Na6SnSb in P-3m1, element: Sn by r²SCAN => range of ¹¹⁹Sn Mössbauer isomer shifts across sites 0.00 mm/s, ¹¹⁹Sn Mössbauer quadrupole splitting ΔEQ 1.47 mm/s
Sn3RuMoO4 (tin ruthenium molybdenum oxide) in R3m, element: Sn by r²SCAN => range of ¹¹⁹Sn Mössbauer isomer shifts across sites 0.00 mm/s, ¹¹⁹Sn Mössbauer quadrupole splitting ΔEQ 5.26 mm/s
ilmenite-type TiSnO3 in R-3, element: Sn by r²SCAN => range of ¹¹⁹Sn Mössbauer isomer shifts across sites 0.00 mm/s, ¹¹⁹Sn Mössbauer quadrupole splitting ΔEQ 1.71 mm/s